Computed values

* Cu₂HgGeSeTe₃ [Cm, #8]: DFT (r2SCAN) shortest Hg–neighbor distance in the first coordination shell 2.760 angstrom, longest Hg–neighbour distance in the first coordination sphere 2.847 angstrom
* Nb₄Pt₅Pd [P4/mmm, #123]: PET-MAD-S 1.6 (machine-learned potential) min. optical phonon freq. at Γ (imag. as negative) 41.29 cm⁻¹